Calculated properties

- low-density amorphous InGaZnO4 (5.24 g/cm³), O atom (bonded to 3 In and 1 Zn; 3.28 Å from the defect) at an O vacancy (charge +2; the missing O was bonded to 2 In and 1 Ga; nearest metals In at 2.4 Å, Ga at 2.5 Å, In at 2.6 Å, Ga at 3.2 Å and In at 3.4 Å): r2SCAN (remark: not checked against measurements; a learned potential made the glass; without the cell's charged background, about 0.2 eV higher per unit of positive charge; with the core hole its sign may differ) initial-state O 1s core-level shift (CLS) from the mean O binding energy in the defect-free film 0.64 eV, initial-state contribution to the O 1s binding energy shift, referenced to the same atom with no defect present 0.18 eV